First-principles data

Hf3ZrSiCN2 (Pm) (1 + 1 superlattice) was studied in LAK, where its N(E) within ~0.4 eV of E_F equals 0.269 states/eV per atom.
hexagonal SnInAu3Ag3 (P-6m2, No. 187) (SL with (m, n) = (3, 3)) was studied in DFT (LDA) (remark: doubtful: the average over energy may be far from the value at the Fermi level itself, and can even change the other way), where its N(E) within ~0.4 eV of E_F equals 0.300 states/eV per atom.